DFT results

TiN (No. 225), atomic oxygen adsorbed on the (100) surface, unreconstructed, with the step along [010], on the vicinal (501) surface with terraces 10.5 Å wide, one O per 8.4 Å of step, with O at the step, bonded to 1 N of the step's edge
functional: GGA-PBEsol
remark: not checked against measurements; on a coarse k-mesh; may be a saddle
energy relative to the most stable step site: 3.53 eV